Calculated properties

We ran PBEsol+D3(BJ) on SrCa₂As₂ (space group P3̄m1, #164) (-1.2% biaxial strain in the (0001) plane) and found that its theoretical smallest direct gap is 1.783 eV.
As measured, GaP0.5As0.5 (alloy, F-43m) has a smallest direct gap of 2.04 eV (polycrystal, 1e+17 carriers per cm³, 300 K, electroreflectance). We ran HSE06 on Ga₂PAs (space group P3m1, #156) (+0.5% biaxial strain in the (0001) plane) and found that its theoretical smallest direct gap is 1.616 eV.
When BI3 (space group P63/m) (at 6 GPa) is calculated with r²SCAN+D3(BJ), the theoretical smallest direct gap is 2.260 eV.
We ran vdW-DF-cx on layered perovskite strontium orthotitanate (+3.6% shear strain between [110] and [001]) and found that its theoretical smallest direct gap is 2.100 eV.
We ran WC on SrCdO₂ (space group P3₁21, #152) and found that its theoretical smallest direct gap is 1.522 eV.
When magnesium metavanadate (MgV₂O₆) (space group C2/m, #12) (-1.2% uniaxial strain along [100]) is calculated with optB86b-vdW+U (remark: doubtful: a label or description may not fit the structure that was computed), the theoretical smallest direct gap is 3.017 eV.
When BaCa2Br6 (space group P-31m) (+2.4% uniaxial strain along [0001]) is calculated with r²SCAN, the theoretical smallest direct gap is 5.511 eV.
When YTl₂BiSeS₃ (space group Pm, #6) is calculated with PBEsol, the theoretical smallest direct gap is 1.174 eV.
When ThSe₂Cl₂ (space group C2/m, #12) (+3% biaxial strain in the (001) plane) is calculated with DD-r²SCANH, the theoretical smallest direct gap is 2.745 eV.
We ran evGW0@r²SCAN on Cs₂AgRhH₆ (space group P3̄m1, #164) and found that its theoretical smallest direct gap is 4.716 eV.
When Ba₂Ca₂As₂O (space group I4/mmm, #139) is calculated with DD-r²SCANH, the theoretical smallest direct gap is 1.488 eV.
In experiments on unstrained As2Se3 (phase not stated), the smallest direct gap is 2.2 eV (single crystal, optical absorption and photoconduction). We ran B1WC on arsenic(III) selenide (As₂Se₃) (space group P3̄m1, #164) (+2.4% biaxial strain in the (0001) plane) and found that its theoretical smallest direct gap is 1.038 eV.
When AlCdInO4 (space group R3m) is calculated with rev-vdW-DF2, the theoretical smallest direct gap is 1.071 eV.
When Ba₂AuTlO₄ (space group P4/mmm, #123) (on the lattice of Ba2AuInO4) is calculated with HSE06 (remark: doubtful), the theoretical smallest direct gap is 2.066 eV.
We ran PBEsol on MgZnIn4O8 (space group F-43m) (-1.5% uniaxial strain along [111]) and found that its theoretical smallest direct gap is 1.587 eV.
When InGeSbSe₄ (space group R3m, #160) (+4.5% shear strain between [11-20] and [0001]) is calculated with HSE06, the theoretical smallest direct gap is 0.264 eV.
When Fr₂CdH₄ (space group I4/mmm, #139) is calculated with HISS, the theoretical smallest direct gap is 2.923 eV.
When 1T-hafnium disulphide (+1.5% uniaxial strain along [11-20], other dimensions held) is calculated with HSE06+D3(BJ), the theoretical smallest direct gap is 2.761 eV.
We ran GW (G0W0@r²SCAN) on BaAsH (space group P2₁/m, #11) and found that its theoretical smallest direct gap is 1.670 eV.
We ran HSE06 on YInSc2B2N6 (space group Cm) and found that its theoretical smallest direct gap is 1.650 eV.
When LuBr₂Cl (space group P1, #1) is calculated with DD-r²SCANH, the theoretical smallest direct gap is 6.992 eV.
We ran TASK on InSiTe₃ (space group P3̄1m, #162) and found that its theoretical smallest direct gap is 1.333 eV.
We ran LDA on PbBrI (space group R3̄m, #166) (at 3 GPa) and found that its theoretical smallest direct gap is 1.489 eV.
We ran HSE06 on Ba₂AgAsO₆ (space group I4/m, #87) and found that its theoretical smallest direct gap is 1.785 eV.